Computed values

Compound  System  Theory  Highest Hirshfeld spin population on one N atom that bears no H  Spin population (Hirshfeld) of the NH moiety
gaseous triazole⁺  doublet, cation of: 1,2,4-triazole  ωB97X-D3(BJ)  0.34  0.11